Calculations on Y4ZnTe3 in Cmcm, No. 63 (wavelength: 633, thickness: 10) with r2SCAN+rVV10 yield a b* value of 11, a C* (CIE L*C*h) of 13, a solar absorptivity of a planar surface of 56 %, a T_vis (daylight, 10 nm thick film) of 55 %, an energy width of the hyperbolic regime of 0.00 eV and a ΔR between polarizations at 633 nm of 5 points.